Computed values

formula, space group, case, functional, result
Ni2Cu intermetallic, No. 139, (001)-plane biaxial strain: +2%, LDA (VWN), density of states within about 0.2 eV of the Fermi level 1.462 states/eV per atom; mean Fermi velocity 2.181 10⁵ m/s; spin polarisation near the Fermi level -69.59 %; largest spin moment on one atom 0.456 μB
WMoGeSi3, No. 99, (001)-plane biaxial strain: +1%, r²SCAN, "density of states within about 0.2 eV of the Fermi level 0.083 states/eV per atom; energy relative to the unstrained cell 4.055 meV/atom; mean in-plane stress, positive in tension 4.720 GPa"
TiSi, Cmmm, +0.75% biaxial strain in the (001) plane, GGA-PBEsol, "density of states within about 0.2 eV of the Fermi level 0.549 states/eV per atom; energy relative to the unstrained cell 1.110 meV/atom; mean in-plane stress, positive in tension 1.638 GPa"
FePtPdNi, Pmmm, -2.4% biaxial strain in the (100) plane, GGA-PBEsol, "density of states within about 0.2 eV of the Fermi level 0.900 states/eV per atom; spin polarisation near the Fermi level -55.66 %; largest spin moment on one atom 3.087 μB; energy relative to the unstrained cell 13.42 meV/atom; mean in-plane stress, positive in tension -7.195 GPa"